DFT results

Within r2SCAN+rVV10, the band of the scissor of NH2 bonded to Si (2 modes per cell) at the reacting site after the step N-H* + Ru(EtCp)(dmpd) → N-Ru(EtCp)* + Hdmpd (dmpd = 2,4-dimethylpentadienyl) on β-Si₃N₄(0001) with 6.0 NH₂/nm² and 6.0 NH/nm² (1.5 nm² cell) (remark: such values missed their lab check in r2SCAN+rVV10; the product may have lower forms) is found to have a min. harmonic freq. in the band of 1507 cm⁻¹ and a highest harmonic frequency in the band of 1511 cm⁻¹.